1. tetragonal SnO(001) on tetragonal ZnGa₂S₄(100): r2SCAN+rVV10 ideal work of separation 0.209 J m-2, shortest distance across the interface 3.56 angstrom, interface dipole -0.121 eV
2. CuAu-type NbIr(100) on rhombohedral Bi₂Te₃(0001): r2SCAN+rVV10 (remark: this method failed a lab check: work of separation) ideal work of separation 1.87 J m-2
3. HfO₂(210) (polar orthorhombic hafnia type)/Mo(110) interface: r2SCAN+rVV10 (remark: this method failed a lab check: a work of adhesion's change between two substrates) ideal work of separation 1.78 J m-2, work of adhesion (capped at twice the metal surface energy) 1.78 J m-2, contact angle θ 118 deg
4. rhombohedral KPrTe₂(0001) on cubic GaAs(111)B, lattice match 2: r2SCAN+rVV10 ideal work of separation 0.641 J m-2, shortest distance across the interface 2.69 angstrom, interface dipole -3.23 eV
5. P63/mmc MoTe2(0001) on F-43m BeSe(110), fit 2: r2SCAN+rVV10 ideal work of separation 0.224 J m-2, shortest distance across the interface 3.67 angstrom, interface dipole 0.0490 eV
6. face-centered cubic Al(110) on cubic GaAs(111)A, lattice match 4: r2SCAN+rVV10 (remark: this method failed a lab check: work of separation) ideal work of separation 1.34 J m-2
7. P21 Te2O5(001) on F-43m InP(110): r2SCAN+rVV10 ideal work of separation 0.902 J m-2, shortest distance across the interface 1.57 angstrom
8. P21/c Ba2Bi2O5(100) on P63mc AlN(10-10): r2SCAN+rVV10 ideal work of separation 1.31 J m-2, shortest distance across the interface 1.78 angstrom, interface dipole -1.36 eV
9. t-HfO₂(001) on tetragonal MnF₂(100): r2SCAN+rVV10 ideal work of separation 1.55 J m-2, shortest distance across the interface 2.00 angstrom, interface dipole 1.11 eV
10. orthorhombic Ru₄Si₃(001) on hexagonal Zr(10-10): r2SCAN+rVV10 ideal work of separation 4.38 J m-2, shortest distance across the interface 2.65 angstrom, contact potential difference Φ(Ru₄Si₃) − Φ(Zr) 0.792 eV
11. cubic CaS(100) on monoclinic Ga₂Se₃(010): r2SCAN+rVV10 ideal work of separation 0.581 J m-2, shortest distance across the interface 2.39 angstrom, interface dipole -1.49 eV
12. inverse perovskite Ti₃AlN(100) on rhombohedral Bi₂Se₃(0001): r2SCAN+rVV10 (remark: this method failed a lab check: work of separation) ideal work of separation 1.93 J m-2
13. Ag(001) on HfO2(110) (polar orthorhombic hafnia structure): r2SCAN+rVV10 (remark: this method failed a lab check: a work of adhesion's change between two substrates) ideal work of separation 1.05 J m-2, work of adhesion (capped at twice the metal surface energy) 1.05 J m-2, contact angle θ 101 deg
14. rhombohedral InSe(0001) on tetragonal Nd₂O₂Te(101): r2SCAN+rVV10 ideal work of separation 0.381 J m-2, shortest distance across the interface 3.25 angstrom, interface dipole 0.835 eV
15. Pm-3m NbIr3(100) on P-3m1 TiTe2(0001): r2SCAN+rVV10 ideal work of separation 1.93 J m-2, shortest distance across the interface 2.56 angstrom, contact potential difference Φ(NbIr₃) − Φ(TiTe₂) 0.0709 eV
16. In₂O₃(11−20) (corundum type)/Ag(111) interface: r2SCAN+rVV10 (remark: this method failed a lab check: a work of adhesion's change between two substrates) ideal work of separation 1.17 J m-2, work of adhesion (capped at twice the metal surface energy) 1.17 J m-2, contact angle θ 93.1 deg